Simulation summary

formula & space group & case & functional & result & lab value \\
\hline
Si$_5$C$_3$ & #38 & external pressure of 8 GPa & TM & electronic density of states near the Fermi level (within about 0.2 eV) 0.273 states/eV per atom & - \\
MgZrZn$_2$ & #123 & - & DFT (r2SCAN) & electronic density of states near the Fermi level (within about 0.2 eV) 0.480 states/eV per atom; mean Fermi velocity ⟨v$_F$⟩ 5.474 10⁵ m/s; orientationally averaged unscreened plasma frequency 5.011 eV; in-plane Drude plasma frequency 5.147 eV; c-axis Drude plasma frequency 4.729 eV; product of resistivity and electron mean free path, averaged over directions 12.15 10⁻¹⁶ Ω m² & - \\
VW$_2$C$_2$N & #38 & using the NbW$_2$C$_2$N cell parameters & SOGGA & electronic density of states near the Fermi level (within about 0.2 eV) 0.144 states/eV per atom & - \\
W$_3$TiC$_2$Si$_2$ & #156 & - & HSE12s+SOC & electronic density of states near the Fermi level (within about 0.2 eV) 0.342 states/eV per atom & - \\
Y$_2$AuPd & #225 & - & DFT (PBEsol) & electronic density of states near the Fermi level (within about 0.2 eV) 0.710 states/eV per atom; mean Fermi velocity ⟨v$_F$⟩ 5.318 10⁵ m/s; G$_{VRH}$ 31.91 GPa; Hill Young's modulus E$_H$ 86.36 GPa; elastic tensor component C$_{11}$ 135.6 GPa; elastic tensor component C$_{12}$ 79.12 GPa & - \\
Ta$_2$V$_5$ & #139 & - & hybrid DFT (HSE06) & electronic density of states near the Fermi level (within about 0.2 eV) 0.948 states/eV per atom & - \\
BaLaPd$_2$ & #123 & - & GAM & electronic density of states near the Fermi level (within about 0.2 eV) 0.729 states/eV per atom; mean Fermi velocity ⟨v$_F$⟩ 3.780 10⁵ m/s & - \\
InGa$_2$ & #166 & - & hybrid DFT (HSE06) & electronic density of states near the Fermi level (within about 0.2 eV) 0.305 states/eV per atom; mean Fermi velocity ⟨v$_F$⟩ 12.85 10⁵ m/s & - \\
MgZr$_3$Au$_2$NiAl$_2$ & #38 & using the MgZr$_3$Ir$_2$NiAl$_2$ cell parameters & AM05 & electronic density of states near the Fermi level (within about 0.2 eV) 0.650 states/eV per atom & - \\
Ni$_2$Ga$_2$Sn & #164 & - & r2SCAN+rVV10 & electronic density of states near the Fermi level (within about 0.2 eV) 0.247 states/eV per atom & - \\
Mg6Ag2Pd & P-3m1 & - & r2SCAN+SOC & electronic density of states near the Fermi level (within about 0.2 eV) 0.289 states/eV per atom & - \\
NiCuIn4 & P4/mmm & on the lattice of NiAgIn4 & DFT (PBEsol) & electronic density of states near the Fermi level (within about 0.2 eV) 0.391 states/eV per atom; orientationally averaged unscreened plasma frequency 7.024 eV; in-plane Drude plasma frequency 7.157 eV; c-axis Drude plasma frequency 6.751 eV; product of resistivity and electron mean free path, averaged over directions 10.59 10⁻¹⁶ Ω m²; product of resistivity and electron mean free path in the ab plane 10.24 10⁻¹⁶ Ω m² & - \\
B2 NiAl & Pm-3m & +6.75% shear strain between [001] and [110] & MVS & electronic density of states near the Fermi level (within about 0.2 eV) 0.405 states/eV per atom; mean Fermi velocity ⟨v$_F$⟩ 7.172 10⁵ m/s & - \\
Pt2Zn4AlSi & P-6m2 & - & HSE12s & electronic density of states near the Fermi level (within about 0.2 eV) 0.131 states/eV per atom & - \\
A15 vanadium-gallium & - & -1.5% (001) biaxial strain & DFT (PBEsol) & electronic density of states near the Fermi level (within about 0.2 eV) 1.657 states/eV per atom; mean in-plane stress σ$_∥$ (positive = tensile) -2.509 GPa & - \\
CoTeI & Pmmn & +1.6% uniaxial strain along [100] & r2SCAN+rVV10 & electronic density of states near the Fermi level (within about 0.2 eV) 0.336 states/eV per atom; strain-induced change in total energy 2.419 meV per atom; tension-positive uniaxial stress 1.862 GPa & - \\
SrMgAl4 & P6/mmm & -1% uniaxial strain along [11-20] & SCAN & electronic density of states near the Fermi level (within about 0.2 eV) 0.420 states/eV per atom & - \\
manganese aluminum & #221 & +1.6% (110) biaxial strain & r2SCAN+SOC & electronic density of states near the Fermi level (within about 0.2 eV) 0.520 states/eV per atom; largest atomic spin magnetic moment 3.404 μB; largest orbital moment magnitude on any atom 0.011 μB & unstrained MnAl (τ, P4/mmm): ordered moment = 1.94 μB (for Mn) \\
Hf2ZrTiN4 & P3m1 & - & HSEsol & electronic density of states near the Fermi level (within about 0.2 eV) 0.257 states/eV per atom & - \\
CaZrBi2 & R-3m & -1.2% uniaxial strain along [1-100] & DFT (PBEsol) & electronic density of states near the Fermi level (within about 0.2 eV) 0.283 states/eV per atom; mean Fermi velocity ⟨v$_F$⟩ 5.778 10⁵ m/s; strain-induced change in total energy 0.644 meV per atom; tension-positive uniaxial stress -0.584 GPa & - \\
HfZrSnC & #164 & - & hybrid DFT (HSE06) & electronic density of states near the Fermi level (within about 0.2 eV) 0.287 states/eV per atom; G$_{VRH}$ 95.16 GPa; Hill Young's modulus E$_H$ 234.0 GPa; elastic tensor component C$_{11}$ 256.9 GPa; elastic tensor component C$_{12}$ 69.64 GPa; elastic tensor component C$_{13}$ 95.51 GPa & - \\
MoAl & #129 & - & WC & electronic density of states near the Fermi level (within about 0.2 eV) 0.494 states/eV per atom; mean Fermi velocity ⟨v$_F$⟩ 4.525 10⁵ m/s & - \\
ZrIrCoAl & F-43m & - & SCAN & electronic density of states near the Fermi level (within about 0.2 eV) 0.242 states/eV per atom; mean Fermi velocity ⟨v$_F$⟩ 5.310 10⁵ m/s; spin polarisation near the Fermi level 99.88 %; largest atomic spin magnetic moment 1.388 μB & - \\
PbGe$_2$Si$_2$ & #44 & using the SnGe$_2$Si$_2$ cell parameters & DFT (r2SCAN) & electronic density of states near the Fermi level (within about 0.2 eV) 0.037 states/eV per atom & - \\
RbK3N4F2 & Cm & at 5 GPa & hybrid DFT (HSE06) & electronic density of states near the Fermi level (within about 0.2 eV) 0.333 states/eV per atom & - \\
Co$_3$PdSi$_4$ & #146 & - & DFT (PBEsol) & electronic density of states near the Fermi level (within about 0.2 eV) 0.433 states/eV per atom; G$_{VRH}$ 93.13 GPa; Hill Young's modulus E$_H$ 245.2 GPa; elastic tensor component C$_{11}$ 348.8 GPa; elastic tensor component C$_{12}$ 155.0 GPa; elastic tensor component C$_{13}$ 158.2 GPa & - \\
SrPtCu & #187 & - & mBEEF & electronic density of states near the Fermi level (within about 0.2 eV) 0.346 states/eV per atom; mean Fermi velocity ⟨v$_F$⟩ 7.184 10⁵ m/s & - \\
W$_4$AlGe & #97 & - & WC & electronic density of states near the Fermi level (within about 0.2 eV) 0.630 states/eV per atom & - \\
AgZr2Sn & I4/mmm & - & r2SCAN-L & electronic density of states near the Fermi level (within about 0.2 eV) 0.828 states/eV per atom; mean Fermi velocity ⟨v$_F$⟩ 3.463 10⁵ m/s & - \\
GeTa$_3$C$_3$Sn & #38 & - & DFT (LDA) & electronic density of states near the Fermi level (within about 0.2 eV) 0.396 states/eV per atom & - \\
In$_2$Mg & #140 & - & optB88-vdW & electronic density of states near the Fermi level (within about 0.2 eV) 0.432 states/eV per atom & - \\
Ba$_2$TiSnS$_6$ & #225 & - & DFT (LDA) & electronic density of states near the Fermi level (within about 0.2 eV) 0.196 states/eV per atom & - \\